r²SCAN predicts that the (010) surface of CdHg2STe2 (Cmc21) (7.7 Å film) has an electron affinity of 4.22 eV.
HSE06 predicts that the (010) surface of ScPb2BiO6 (P21/c) (11.7 Å film) has an electron affinity of 4.07 eV.
r²SCAN+D3(BJ)-ATM gives a ZnMg₂N₂(100) slab (C2/m, monoclinic) (thickness t = 13.9 Å) an electron affinity of 3.40 eV.
GGA-PBEsol predicts that a ZnCa₂NAs(100) slab (P2₁/m, monoclinic) (thickness t = 19.0 Å) has an electron affinity of 1.78 eV.
HISS gives an Al₄NP₃(11-20) slab (R3m, rhombohedral) (thickness t = 5.5 Å) an electron affinity of 4.60 eV.
GGA-PBEsol predicts that a (001) slab of strontium metavanadate (SrV₂O₆) (C2/c, monoclinic) (thickness t = 11.2 Å) has an electron affinity of 3.95 eV.
LDA gives a two-dimensional (2D) nanosheet of Bi₂SSe₂ (R3m, rhombohedral) (1L) (remark: doubtful) an electron affinity of 5.56 eV.
GGA-PBEsol gives the (010) surface of BaMgF4 (Cmcm) (21.6 Å film) an electron affinity of 1.66 eV.